Formula  Case  Method  Quadrupole coupling eQVzz/h of ⁶⁹Ga [MHz]  Net spin on the atom (in its Voronoi cell) [electrons]
GaN  vacant N site adjacent to Mn replacing Ga, charge 0, spin 5/2, about Cs symmetry, nucleus: Ga with 4 N at 1.92 to 1.96 Å, 3.18 Å from the atom with the most spin, mean of 2 alike  r2SCAN on HSE06 geometries  -6.31  0.007